DFT results

Within r2SCAN+U+rVV10, NiSb3O6 [P1, triclinic] is found to have a D_calc of 5.98 g/cc and an energy relative to competing phases of 41 meV per atom.
Within r2SCAN+rVV10, Rh5As4P [P21/c, monoclinic] is found to have a D_calc of 8.12 g/cc, an energy relative to competing phases of 291 meV per atom, a cohesive energy per atom of 4.84 eV per atom and an electronic density of states at the Fermi level N(EF) of 0.32 per eV per atom.
Within r2SCAN+rVV10, ZrAu2AsP [P3m1] is found to have a D_calc of 10.29 g/cc, an energy relative to competing phases of 250 meV per atom, a cohesive energy per atom of 4.43 eV per atom and an electronic density of states at the Fermi level N(EF) of 0.08 per eV per atom.
Within DFT-r2SCAN, rock salt-derived NbMg2N3 [C2/m, monoclinic] is found to have a D_calc of 4.88 g/cc, an energy relative to competing phases of 17 meV per atom and a cohesive energy per atom of 5.26 eV per atom.